Computed values

Calculations on gadolinium lutetium yttrium oxide (Gd$_{8}$Lu$_{7}$YO$_{24}$) [P$\bar{1}$, No. 2] with r²SCAN yield a crystal density of 8.88 g/cm³, a formation energy ΔE$_{cp}$ relative to the most competing phases of 50 meV atom⁻¹ and an energy of cohesion of 7.11 eV/atom.
Calculations on RhHf$_{7}$(P$_{2}$O$_{7}$)$_{8}$ [P1, No. 1] with r²SCAN (remark: the magnetic order is undecided) yield a net magnetization of 0.01 μB/atom.
With r²SCAN, we obtain for ordered ZnSe$_{0.75}$S$_{0.25}$ [I$\bar{4}$2m, No. 121] a mean atomic volume of 21.9 Å³ per atom.
With r²SCAN, we obtain for Fe2Co2Al [R-3m] a particle elongation (Gibbs–Wulff construction) of 1, a flatness of the Wulff construction of 1.02, a surface energy weighted by Wulff facet area fractions of 2.49 J m⁻², an energy of formation of a 5 nm nanocrystal of -0.053 eV/atom and an ECS sphericity of 0.95.
Calculations on Ti5NbFe4 [P4/mmm] with r²SCAN yield a bulk modulus B of 187 GPa.
Calculations on the (11-20) surface of PdAu6 [R-3m] with r²SCAN yield a surface formation energy of 1.03 J m⁻².
With r²SCAN, we obtain for terbium tin germanide (TbSnGe) [Cmcm, No. 63] a formation energy of -0.70 eV/atom.
With DD-RSH-CAM with spin-orbit coupling, we obtain for yttrium zirconium oxide (Y$_{2}$ZrO$_{5}$) [P2$_{1}$/c, No. 14] a computed energy band gap of 6.74 eV.
With r2SCANh, we obtain for hafnium zirconium nitride (HfZr$_{5}$N$_{5}$) [C2/m, No. 12] a crystal density of 8.17 g/cm³ and a formation energy ΔE$_{cp}$ relative to the most competing phases of 25 meV atom⁻¹.
Calculations on a (310) slab of Ta-Ru compound Ta$_{4}$Ru [I4/m, No. 87] with r²SCAN (remark: on (310), with the saddle 0.55 eV below the gas) yield a kinetic barrier to dissociative adsorption of H$_{2}$O gas with the r2SCAN meta-GGA of 0.00 eV.
With r²SCAN, we obtain for the S$_\text{i}$ defect in copper silicide (Cu$_{7}$Si) [Fm$\bar{3}$m, No. 225] a relaxation volume Ω$_{rel}$ of an interstitial sulfur atom of 24.0 Å³ and a M$_{tot}$(host cell + one S atom) − M$_{tot}$(host cell) of 0.00 Bohr magnetons.
Calculations on a dilute Se solute in TiNb3C4 [Cmmm] with r²SCAN yield an E$_{sol}$(Se_C) of 2.09 eV, a ΔH$_{sol}$(Se on C site) at saturation of 3.10 eV and a relaxation volume of Se on the C site of 13.9 Å³.
With r2SCAN+rVV10, we obtain for ordered Mg$_{0.75}$Zn$_{0.25}$Te [I$\bar{4}$2m, No. 121] a computed energy band gap of 2.68 eV.
With r²SCAN, we obtain for a (121) slab of Mg-Cu-Ga compound MgCu$_{2}$Ga$_{3}$ [Immm, No. 71] a surface formation energy of 0.95 J m⁻².
Calculations on the (33-1) surface of Zr6Nb6C11 [C2/m] with r²SCAN yield a work function Φ of 3.54 eV.
With r²SCAN, we obtain for a (010) slab of strontium niobium oxide (SrNb$_{2}$O$_{6}$) [Pbcn, No. 60] a surface formation energy of 0.83 J m⁻².
With r²SCAN, we obtain for a (010) slab of Mn-Ir-Al compound MnIr$_{3}$Al$_{4}$ [Pmmm, No. 47] a surface formation energy of 1.68 J m⁻².
With HSE, we obtain for CdInAlS4 [I-4] a computed energy band gap of 3.17 eV. In experiments on CdInAlS4 (hexagonal), the band gap is 3.2 eV.
With r²SCAN, we obtain for indium fluoride (InF$_{3}$) [Cmcm, No. 63] a crystal density of 3.98 g/cm³, a formation energy ΔE$_{cp}$ relative to the most competing phases of 12 meV atom⁻¹ and an energy of cohesion of 4.05 eV/atom. Measurements on InF3 (R-3c) find a cohesive energy of 4.31 eV per atom (heats of formation). Measurements on InF3 (hexagonal, R-3c) find a density of 4.39 g/cm³ (298 K).
Calculations on the Sr-In-Bi compound SrIn$_{2}$Bi$_{2}$ [P6$_{3}$/mmc, No. 194] with GGA-PBEsol yield a crystal density of 6.91 g/cm³, a formation energy ΔE$_{cp}$ relative to the most competing phases of 43 meV atom⁻¹ and a total density of states (TDOS) at E$_{F}$ of 0.06 per eV per atom.
Calculations on CsCdP [P4/nmm] with r²SCAN yield a mean atomic volume of 30.0 Å³ per atom.
With r²SCAN, we obtain for the Sc-Cu compound ScCu$_{2}$ [I4/mmm, No. 139] a mean atomic volume of 14.8 Å³ per atom.
Calculations on a (11$\bar{2}$2) slab of hafnium iron silicide (Hf$_{2}$Fe$_{3}$Si) [P6$_{3}$/mmc, No. 194] with r²SCAN yield a surface formation energy of 2.51 J m⁻².
With r2SCANh, we obtain for Zn8Ge4Si4BiP15 [P1] a formation energy of -0.30 eV/atom.